r²SCAN predicts that Mg2Cd15Si6B2O32 (space group P-1) has a magnetic moment per atom of 0.00 μ_B/atom. r2SCAN+rVV10 gives ilmenite-type MnNiO3 a magnetic moment per atom of 0.20 μ_B/atom. When it is measured, the saturation moment per atom is 0.14 μB (ilmenite, approximate, per formula unit). r2SCAN+rVV10 gives In2SbTe (space group R3m) a magnetic moment per atom of 0.00 μ_B/atom. r²SCAN predicts that Al2Pt2Y3Dy5 (space group F-43m) (remark: 4f moments left out) has a magnetic moment per atom of 0.00 μ_B/atom.